Simulation summary

MoTeSe on HfSSe by HSE06 with r2SCAN's spin-orbit shift → calculated band gap E_g of HfSSe 1.41 eV, calculated band gap E_g of MoTeSe 1.59 eV
P4_2/mnm ZnF2(100)/P2_1 Te2O5(100), fit 2 by r2SCAN+rVV10 with HSE06 band edges → valence band lineup (ZnF2 measured from Te2O5) -1.25 eV, conduction band lineup (ZnF2 measured from Te2O5) 1.57 eV
film of Fm-3m Cu(110) on Pnma Sr3SiO(100) by r2SCAN+rVV10 with HSE06 band edges (remark: this method failed a lab check: a barrier's change between two metals on one substrate) → Φ_Bn 0.738 eV, Φ_Bp -0.0545 eV
V2C(110) with a Mo(110) overlayer by r2SCAN+rVV10 → interfacial work of separation 4.65 J/m2, effective work of adhesion min(W_sep, 2γ_metal) 4.65 J/m2, equilibrium wetting angle θ_eq 67.6 deg, metal–substrate distance 1.82 angstrom